Simulation summary

[ωB97X-D3(BJ)] gas-phase protolysis Rh(cod)Cp + HI → Rh(cod)I + CpH, cod: 1,5-cyclooctadiene: length of the newly formed Rh–I bond in the first product = 2.56 Å, first-product Mayer bond order for the newly created Rh–I bond = 0.90, partial atomic charge (Hirshfeld) on Rh in product 1 = 0.31 e, d(H–C) of the new bond in the second product = 1.11 Å, MBO(H–C) for the new bond in the second product = 0.92